DFT results

| compound | symmetry | functional | bulk modulus [GPa] |
|---|---|---|---|
| ordered Mg0.25Zn0.75O | Cm, #8 | r²SCAN | 143 |
| CaSiN2 | I-42d | r2SCAN+rVV10 | 152 |
| Al2BaNF5 | Immm, #71 | r²SCAN | 103 |
| infinite-layer SrFeO2 | P4/mmm | r²SCAN | 119 |